Simulation summary

RPBE//rev-vdW-DF2 predicts that MoO₂Br₂(ads) on Mo(110) (remark: the same calculation in rev-vdW-DF2 missed its lab check) has an adsorption energy (negative if bound) of -3.30 eV and a formation energy (against Mo(s), HBr(g), H2O(g) and H2(g)) of -4.18 eV.
unimolecular rate theory on CCSD(T)//PBE0-D3(BJ) predicts that gaseous RhF4 (10 Pa in 100 Pa of N2) (remark: the same calculation in ωB97M-V missed its lab check on main-group rates; a large T1 diagnostic; the program warned about an electronic state) has a log10 of an upper bound on the total one-step unimolecular decomposition rate in s⁻¹ (100 °C) of -27.2, a log10 of an upper bound on the total one-step unimolecular decomposition rate in s⁻¹ (200 °C) of -18.5, a log10 of an upper bound on the total one-step unimolecular decomposition rate in s⁻¹ (300 °C) of -12.9, a log10 of an upper bound on the total one-step unimolecular decomposition rate in s⁻¹ (400 °C) of -9.1 and a temperature at which an upper bound on the total one-step unimolecular decomposition rate reaches 0.01 s⁻¹ of 745 °C.
PBEsol ΔSCF on r2SCAN+rVV10 geometries gives a C atom (in C5H5Ru; bonded to H, 2 C and Ru; one of 5 alike) of the adsorbed product of the step RuCp2 → Ru(C5H5)* + C5H5* on adsorbate-free Cu(111) (coverage 1.14 per nm²) (remark: not checked against measurements; the product may have lower forms) a core-level C 1s binding-energy shift (relative to C bonded to H, 2 C and Ru in gaseous RuCp2, after adding the adsorbate-free surface's work function) of -0.70 eV.
LAK on r2SCAN geometries predicts that an O atom (bonded to 3 In and 1 Zn; 2.56 Å from the defect) at interstitial H (charge -1; as a hydroxyl; nearest metals Ga at 2.3 Å, In at 2.4 Å, In at 2.6 Å, Zn at 2.7 Å and In at 2.7 Å) in a-InGaZnO (In:Ga:Zn = 4:1:1) (remark: such values missed their lab check; a learned potential made the glass; metals trap two of the electrons, and in HSE06 such forms are almost never as stable as charge +1; the sign means little, as η is near 1) has a quadrupole coupling C_Q of ¹⁷O of -2.17 MHz.